DFT results

| formula | space group | functional | formation energy [eV per atom] | lab value |
|---|---|---|---|---|
| tetragonal Ta4Si3 | I4/mcm, #140 | r2SCAN meta-GGA | -0.56 | - |
| Ag3NiNbO5 | P1 | r2SCAN+U | -1.38 | - |
| tetragonal AgAu4Zn4Ga | P4/m, #83 | r2SCAN+rVV10 | -0.15 | - |
| orthorhombic Sr4O2(SO4)S | C222, #21 | r2SCAN meta-GGA | -2.36 | - |
| rhombohedral SrAgTiNbO6 | R3, #146 | r2SCAN meta-GGA | -2.76 | - |
| monoclinic BaRh2Ge2As4 | P21, #4 | r2SCAN meta-GGA | -0.57 | - |
| Na2TeO4 | Pbcn | r2SCAN+rVV10 | -1.60 | Na2TeO4 (phase not stated): formation enthalpy = -313 kcal/mol (298 K) |
| trigonal MnOs4Ga | P-3m1, #164 | r2SCAN meta-GGA | 0.09 | - |